{"compound": "ZrNb2Te6", "space_group": "C2/m", "system": "sheet, 2 layers", "method": "rVV10", "average DOS within approximately ±0.2 eV of the Fermi level [states/eV per atom]": 0.630}
{"compound": "monoclinic As1 Ga3 In1 N3", "space_group": "#8", "method": "MACE-MPA-0 (machine-learned potential)", "bulk elastic modulus [GPa]": 94}